DFT results

Calculations on the reaction 3 Ir(C2H4)2Cp(g) + 10 SiH2I2(g) → Ir3Si5(s) + 3 CpH(g) + 5 SiI4(g) + 6 C2H4(g) + 17/2 H2(g) with RPBE//rev-vdW-DF2 (remark: this method missed its lab check, putting depositions too far uphill) yield an electronic reaction energy of -5.18 eV, a reaction free energy with each gas at 1 bar (200 °C) of -10.64 eV, a reaction free energy with each gas at 1 bar (300 °C) of -11.69 eV and a reaction free energy with each gas at 1 bar (400 °C) of -12.74 eV.

Calculations on gaseous SiEt2Cl2⁺ (doublet, cation of: dichlorodiethylsilane) with ωB97X-D3(BJ) yield a Hirshfeld charge on the Si atom of 0.45 e, a least positive Hirshfeld charge on one ethyl ligand of 0.13 e, a most positive Hirshfeld charge on one ethyl ligand of 0.39 e, a Hirshfeld charge on each Cl atom of 0.01 e, a Hirshfeld spin population on the Si atom of 0.16 and a lowest Hirshfeld spin population on one ethyl ligand of 0.09.

With r2SCAN on HSE06 geometries, we obtain for a defect pair of a F atom occupying a C lattice site and a N atom occupying a C lattice site in 4H-SiC [P6₃mc] (4H polytype, charge -1, spin 1/2, on the hexagonal site of C and the quasi-cubic site of C, about C1 symmetry, nucleus: C with 4 Si at 1.88 to 1.93 Å, 1.93 Å from the atom with the most spin) a net spin on the atom (in its Voronoi cell) of 0.038 electrons.

Calculations on randomly located silicon vacancy defects (V_Si) in VSi₂ [P6₂22] (18% of Si sites, equivalent to 12.2 per 100 total lattice sites, no thermal vibrations, isotropic average) with PBEsol + Kubo-Greenwood (remark: not checked against measurements; the host has few or slow carriers, so it may be off severalfold; the lattice partly rebuilt itself on relaxing; a cell changed shape, which a film might not allow) yield a residual resistivity of 205 μΩ cm and a residual resistivity per defect concentration of 17 μΩ cm per % of sites.

Calculations on Mn_Mo at the (112) CTB in Mo [Im-3m] with RPBE on r2SCAN geometries (remark: not checked against measurements) yield a segregation energy (on the site nearest the fault plane, negative if bound) of -0.077 eV and a segregation energy (on the lowest site near the fault, negative if bound) of -0.151 eV.

With r2SCAN+rVV10, we obtain for one CO molecule in a-SiCN:H (21 at.% H, Si₄₆N₃₂C₂₆H₂₈) (at rest in the lowest-energy site of one cell, centered 2.16 Å from the nearest atom of the pristine glass, shortest contact O–H 2.48 Å) (remark: the glass is a bond-switching model; bonds of the glass change; for the intact gas, which may also react with the glass; counted from a lower form of the glass) a harmonic wavenumber of the guest with the glass held still (highest mode) of 2150 cm-1, a harmonic wavenumber of the guest with the glass held still (2nd highest mode) of 150 cm-1, a harmonic wavenumber of the guest with the glass held still (3rd highest mode) of 130 cm-1, a harmonic wavenumber of the guest with the glass held still (4th highest mode) of 110 cm-1, a harmonic wavenumber of the guest with the glass held still (5th highest mode) of 90 cm-1 and a harmonic wavenumber of the guest with the glass held still (6th highest mode) of 50 cm-1.

With r2SCAN-D4//ωB97X-D3(BJ), we obtain for the reactant complex of the gas-phase ligand exchange Pt(CH3)2(cod) + AlH3 → PtH(CH3)(cod) + AlH2(CH3) (singlet; cod: 1,5-cyclooctadiene) (remark: not checked against measurements) an enthalpy at 298 K relative to the separated reactants of -70.7 kJ/mol.

With harmonic transition-state theory on optB88-vdW//rev-vdW-DF2, we obtain for the loss of one F atom from adsorbed NiF₂ to the Ni/Si-terminated NiSi(111) surface, leaving NiF* and F* (remark: the same calculation in rev-vdW-DF2 missed its lab check on barriers; a bond is so stretched that an adsorbate may be little more than its pieces; the saddle has no imaginary mode on a rigid slab; the surface itself rearranges; the barrier may be too low, as DFT didn't follow the whole path) a log10 of the backward rate constant in s⁻¹ (300 °C, per site at unit coverages) of 1.5.

Calculations on gaseous Ni(triaz)2 (triaz: 1,3-diisopropyltriazenido) with PBE0-D3(BJ) (remark: a ground state's spin is unsure) yield an energy of the triplet relative to the singlet of 9.1 kJ/mol.

Calculations on 1/6[11-2](111) slip in ZnS [F-43m] (glide-set plane, n-type with a carrier density of 2×10²⁰ cm^-3) with r²SCAN (remark: not checked against measurements) yield a unstable stacking fault energy (relaxed only along the normal) of 771 mJ/m², a fraction of the slip at the energy's maximum (relaxed only along the normal) of 0.5, a greatest restoring stress (relaxed only along the normal) of 11.72 GPa and a fault energy after the whole slip (relaxed only along the normal) of 14.2 mJ/m².

With PBEsol on r2SCAN+rVV10 geometries, we obtain for a freestanding 6-cation-layer (100) slab cleaved from bulk C2/m β-Ga₂O₃ (12.2 × 3.0 × 5.8 Å cell setting, +2% equibiaxial strain, adsorbate-free) (remark: not checked against measurements) a surface energy (mean of both faces, relative to the equally strained crystal) of 0.67 J/m2, an energy relative to the bulk β (C2/m) phase without strain of 142.4 meV per cation, an energy of the equally strained crystal that it was cut from relative to the bulk β (C2/m) phase without strain of 13.6 meV per cation and a magnitude of the difference between its faces' vacuum levels of 0.00 eV.

With PBE0-D3(BJ), we obtain for gaseous [GaCl2(OtBu)]2 a dipole moment of 0.02 D, a HOMO energy of -8.82 eV, a calculated HOMO-LUMO gap of 7.70 eV, a zero-point energy of 681.6 kJ/mol, a standard entropy at 298 K of 656 J/(mol K) and a harmonic wavenumber of the strongest infrared band of 922 cm-1.

With CCSD(T)//PBE0-D3(BJ), we obtain for the gas-phase reaction YCp2Me → YCp2 + Me (remark: not checked against measurements; the program warned about an electronic state) a bond dissociation enthalpy at 298 K of 288.3 kJ/mol.

With r2SCAN+rVV10, we obtain for a single Mo adatom on a pseudomorphic monolayer Mo film on Ta(110) (remark: this method missed its lab check on metal adatoms; the added element's arrangement is assumed) an adsorption energy from the free atom (negative if bound) of -4.714 eV.

Calculations on an O atom (neighbours Ga at 1.91 Å (which has 5 O), Zn at 1.92 Å (4 O), In at 2.13 Å (5 O)) in low-density non-crystalline InGaZnO₄ (mass density 5.53 g/cm³) (quenched, defect-free, sample ID 2, 1 eV broadening applied, energy calibrant: measured ZnO peak) with r2SCAN with a full core hole (remark: not checked against measurements; a learned potential made the glass) yield a peak cross-section of the O K-edge absorption (1st of 4 peaks) of 0.92 Mb, a peak cross-section of the O K-edge absorption (2nd of 4 peaks) of 0.72 Mb, a peak cross-section of the O K-edge absorption (3rd of 4 peaks) of 0.64 Mb and a peak cross-section of the O K-edge absorption (4th of 4 peaks) of 0.60 Mb.

With ωB97M-V//ωB97X-D3(BJ), we obtain for gaseous IrBr4⁺ (singlet, cation of: iridium tetrabromide) an electronic energy of the triplet relative to the singlet of 0.48 eV.

Calculations on an ordered monolayer of the phosphonic acid C10H6F17O3P (R-PO(OH)2 → RPO3H* + H*, R = 1H,1H,2H,2H-perfluorodecyl, H* on a surface anion) on adsorbate-free monoclinic ZrO₂(-111) surface with r2SCAN+rVV10 on rev-vdW-DF2 geometries (remark: not checked against measurements; a small difference, which magnifies errors; at one density or more, protons moved, so the layer isn't quite the equation's product) yield a reaction energy per added molecule (on going from 2.25 to 3.38 per nm², negative if favourable) of -3.0 eV.

Calculations on the gas-phase dissociative electron attachment e⁻ + Sr(allyl)2 → Sr(allyl)⁻ + allyl with CCSD(T)//ωB97X-D3(BJ) (remark: not checked against measurements) yield a thermochemical threshold energy at 0 K of 1.47 eV.

Calculations on removal of one neutral fluorine atom from RhF(CO)₂⁺ in vacuum to leave Rh(CO)₂⁺ with ωB97M-V//ωB97X-D3(BJ) (remark: not checked against measurements; a ground state's spin is unsure) yield a dissociation energy at 0 K of 2.78 eV.

With ωB97M-V//r2SCAN+rVV10, we obtain for the reaction N-[C3H7Cl2Si]* + Hf(NMe2)4 → N-Hf(NMe2)3* + [C3H7Cl2Si]NMe2 (Hf(NMe2)4 = tetrakis(dimethylamido)hafnium) at a full inhibitor layer of trichloro(propyl)silane (bound by Si(nPr)Cl3 + H* → SiC3H7Cl2* + HCl; 2.6 per nm²), less one molecule per cell, on a-Si₃N₄ with 4.3 NH₂/nm² and 4.3 NH/nm² (1.16 nm² supercell) (remark: not checked against measurements; its edge-sharing tetrahedra may be unusually reactive; one patch of a glass that a learned potential made; the slab has a lower form) a reaction energy (from the separated reactants to the adsorbed products) of -0.66 eV.

With ωB97M-V/SMD//B3LYP-D4 with 12 explicit outer waters, we obtain for the deprotonation of [CoCl₂(H₂O)₄] in water to give [CoCl₂(OH)(H₂O)₂]⁻, H₂O and H⁺ (remark: this method missed its lab check; the method's mean absolute error on like measurements is 1.6 log units) a pKa at 25 °C of 10.4 and a standard Gibbs energy of reaction at 25 °C of 59.5 kJ/mol.

With rev-vdW-DF2, we obtain for substitutional Fe on the W site next to S vacancy in freestanding 2H-WS₂ monolayer (remark: not checked against measurements) a binding energy (positive if they attract) (between neutral defects) of 1.57 eV.

With r²SCAN, we obtain for Ti-vacancy-assisted migration of Ti-site Sn in alpha-Ti (path: the lowest for long-range travel within one plane) a migration barrier of 0.52 eV.

Calculations on interstitial H near the interface of monoclinic HfO2(001) on amorphous SiO2 (1.5 Å into the amorphous SiO2 from interface 1, bonded to 1 O at charge +1, bonded to 1 Si at charge -1) with HSE (remark: one site in one model; shallow levels aren't counted) yield a stable charge with the Fermi level at the VBM of monoclinic HfO2 of 1 e and a stable charge with the Fermi level at the CBM of monoclinic HfO2 of -1 e.